DFT results

m-ZrO₂, manganese replacing zirconium (Mn_Zr), charge +1, spin 2, about C1 symmetry, nucleus: Mn with 6 O at 1.83 to 2.05 Å, part of the defect and with the most spin
functional: r2SCAN on HSE06 geometries
Voronoi spin population of the atom: 2.851 electrons